First-principles data

According to r2SCAN+D4, Te substituting for I in SbSeI in P21/c (1 in 12) (remark: doubtful: it includes the strain energy of another functional's geometry) has a substitution energy of 1.63 eV.

At the SOGGA level, the (10-10) surface of Ta2PtAl3 in P63/mmc (8.9 Å film) shows a density of states within about 0.2 eV of the Fermi level of 0.669 states/eV per atom.